Computed values

Crystal	Symmetry	Method	Result
BaPb2Sn3Te6	C2/m	r²SCAN+rVV10	d_NN(Sn–Te) 3.10 angstrom; d_NN(Pb–Te) 3.26 angstrom; d_NN(Ba–Te) 3.38 angstrom
Cs4Ag6S5	P31m	r²SCAN + SOC	valence-band spin-splitting energy 0.00 meV; spin-orbit-induced spin splitting in the conduction band 0.00 meV
Na2BeGeO4	P21/c	r2SCAN	shear modulus 48.2 GPa; Young's modulus (Y) 121 GPa; transverse contraction ratio 0.26; mass per unit volume 3.50 g/cm³; bulk modulus −V(∂P/∂V) 81.3 GPa; universal anisotropy index A^U 0.31
SrCeVO4	I4mm	r²SCAN+U	energy above the convex hull 7 meV atom⁻¹; mass per unit volume 6.07 g/cm³
A-site-ordered perovskite SrCu3Sn4O12	-	r2SCAN	V_zz at the Sr nucleus 0.00 ×10²¹ V/m²; V_zz at the Cu nucleus -7.64 ×10²¹ V/m²; EFG asymmetry (Cu) 0.22; magnitude of e²qQ/h at the Cu site 40.6 MHz; highest Cu NQR frequency 20.5 MHz; V_zz at the Sn nucleus -0.67 ×10²¹ V/m²
Hf4SbAsP2	P-6m2	r2SCAN	magnitude of e²qQ/h at the As site 9.47 MHz; highest As NQR frequency 4.73 MHz; V_zz at the P nucleus 0.52 ×10²¹ V/m²; EFG asymmetry (P) 0.00
InAl4Se7	Pmn21	r²SCAN+rVV10 shifted to the HSE06 gap	calculated excess of the optical onset over the energy gap 0.06 eV; threshold energy for direct absorption of 10 per micrometer 2.32 eV; direct absorption coefficient at 589 nm 1.5 per μm; ideal solar cell efficiency for a 0.5 μm thick absorber with direct absorption only 26.8 %
Rh2Zn5	R-3m	r2SCAN	per-atom electron population of the occupied Rh(4d) states 8.9; rhodium 4d band centre (filled states only, Fermi level at zero) -2.45 eV; per-atom electron population of the occupied Zn(3d) states 10; zinc 3d band centre (filled states only, Fermi level at zero) -7.50 eV
Ga2SiTe	I-42d	r²SCAN+rVV10 shifted to the HSE06 gap	static index of refraction (electronic only) 3.38; ε_inf 11.4; RI at 589 nm 4.21; Δn(λ → ∞) 0.034; birefringence at a wavelength of 589 nm 0.019; threshold energy for direct absorption of 1 per micrometer 1.90 eV
NbVB4	P6/mmm	r2SCAN	shortest B–B distance 1.76 angstrom; d_NN(V–B) 2.31 angstrom; d_NN(Nb–B) 2.43 angstrom
V3Rh5Pd	P63/mcm	r2SCAN	worst-axis ρ_0λ 20.0 ×10⁻¹⁶ Ω m²; current spin polarization -2 %
Y2CuSn	Amm2	r2SCAN	average volume of yttrium atoms by Bader partitioning 18.0 Å³; average volume of copper atoms by Bader partitioning 28.3 Å³; average volume of tin atoms by Bader partitioning 36.0 Å³